{"formula": "(110)-oriented cubic Fe2 Si1 Ti1 surface", "sg": "Fm-3m", "case": "6.0 Å thin film", "xc": "r2SCAN+rVV10", "remark": "doubtful", "E_surf [J/m²]": 3.32}
{"formula": "Cd2SnO4", "sg": "C2/m", "case": "(010) surface, 8.2 Å film", "xc": "HISS+SOC", "remark": "doubtful: it includes the strain energy of another functional's geometry", "E_surf [J/m²]": 1.01}
{"formula": "HfTi3Cu2", "sg": "P4mm", "case": "(110) surface, 4.2 Å film", "xc": "r²SCAN", "E_surf [J/m²]": 2.04}
{"formula": "(001)-oriented orthorhombic B4 Mg1 surface", "sg": "Pnma", "case": "11.1 Å thin film", "xc": "GGA-PBEsol", "E_surf [J/m²]": 2.43}
{"formula": "(001)-oriented orthorhombic Ge1 Sc3 Te2 surface", "sg": "Fddd", "case": "6.0 Å thin film", "xc": "PET-OMAD-S (machine-learned potential)", "E_surf [J/m²]": 1.45}
{"formula": "(010)-oriented monoclinic As2 Au4 Ba1 surface", "sg": "C2/m", "case": "13.2 Å thin film", "xc": "AM05", "remark": "doubtful: it includes the strain energy of another functional's geometry", "E_surf [J/m²]": 0.81}
{"formula": "(001)-oriented tetragonal Co1 Ti2 surface", "sg": "I4/mmm", "case": "9.5 Å thin film", "xc": "BLYP", "remark": "doubtful: it includes the strain energy of another functional's geometry", "E_surf [J/m²]": 1.85}
{"formula": "(11-20)-oriented rhombohedral Mg2 Rh1 Sr1 surface", "sg": "R3m", "case": "4.6 Å thin film", "xc": "HISS", "remark": "doubtful: it includes the strain energy of another functional's geometry", "E_surf [J/m²]": 0.54}
{"formula": "(100)-oriented orthorhombic Hg3 S1 Te2 surface", "sg": "Imm2", "case": "11.2 Å thin film", "xc": "GGA-PBEsol", "E_surf [J/m²]": 0.18}
{"formula": "(10-10)-oriented hexagonal As1 Rh1 Sc1 surface", "sg": "P-62m", "case": "5.7 Å thin film", "xc": "HSE03", "remark": "doubtful: it includes the strain energy of another functional's geometry", "E_surf [J/m²]": 1.70}
{"formula": "TiCuAl", "sg": "P-6m2", "case": "(11-20) surface, 4.2 Å film", "xc": "EAM (force field)", "E_surf [J/m²]": 1.22}
{"formula": "(010)-oriented monoclinic S6 Sc5 Y1 surface", "sg": "C2/m", "case": "5.5 Å thin film", "xc": "AM05", "remark": "doubtful: it includes the strain energy of another functional's geometry", "E_surf [J/m²]": 1.12}